First-principles data

When fluorine substituting for oxygen (F_O) (4-fold site) in scandium sesquioxide (space group C2/m, #12) (substituted fraction x = 1/18) is calculated with hybrid DFT (HSE06) (remark: doubtful), the total spin magnetic moment of the cell is 0.252 μ_B and the largest local magnetic moment (spin contribution) is 0.067 μ_B.
When ordered Si0.5Ge0.5 (space group P3m1, #156) is calculated with DFT (PBE), the unit cell dimension a is 3.952 Å and the lattice parameter c is 12.94 Å.
When the (10-10) Al3NbTi2 surface (space group P-3m1, #164) (t_film = 7.8 Å) is calculated with DFT (PBEsol), the workfunction is 4.10 eV.
When O4Sc2Zn (space group Fd-3m, #227) is calculated with MACE-MPA-0+D3(BJ) (machine-learned potential), the Voigt–Reuss–Hill shear modulus is 71.89 GPa, the VRH Young's modulus is 188.9 GPa, the C11 is 237.9 GPa, the C12 is 135.2 GPa, the C44 is 90.05 GPa and the highest Γ-point phonon frequency of the simulation cell is 618.8 cm^-1.
We ran DFT (r2SCAN) on Sb substituting for Te (3-fold site) in CsGdCdTe3 (space group Cmcm) (1 in 18) and found that its total spin magnetic moment of the cell is 41 μ_B and its largest local magnetic moment (spin contribution) is 7.017 μ_B.
We ran PW91 on the (11-20) AlInSe3 surface (space group R3c, #161) (t_film = 10.0 Å) and found that its calculated smallest direct gap is 0.877 eV.
When MoSeTe (space group P6_3mc, #186) is calculated with GLLB-SC, the harmonic mean of the directional hole effective masses is 1.169 mₑ.
When a sheet of MnBi2Te4 (space group R-3m) (2 layers) is calculated with r²SCAN+D3(BJ), the mean nearest-neighbor separation is 2.986 Å, the thickness t measured between outermost atomic centres is 24.70 Å and the average spacing between neighboring layers is 13.86 Å.
We ran r²SCAN+rVV10 on a 2D sheet of BiSbTe3 (space group R3m, #160) (N = 2 layers) and found that its calculated energy gap is 0.60 eV.
When a neutral zinc monovacancy (V_Zn) (site 1 of 2) in CdHgS3Zn (space group P3m1, #156) (periodic cell with 36 atoms) is calculated with DFT (PBE) (remark: doubtful: the moment doesn't fit the electron count, so bands are partly filled on this k-mesh), the calculated largest gap near EF is 0.478 eV and the calculated electronic gap between occupied and empty levels is 0.000 eV.
We ran PET-OMat-S (machine-learned potential) on Al18Ta4TiW (space group Cmmm, #65) and found that its average volume per atom is 15.8 Å³ per atom.
When CoFePd (space group I4mm, #107) is calculated with AM05, the density of states within about 0.2 eV of the Fermi energy is 0.883 states/eV per atom, the mean carrier speed at the Fermi energy is 2.815 10⁵ m/s, the spin polarization near EF is -67.02 % and the largest local magnetic moment (spin contribution) is 2.895 μ_B.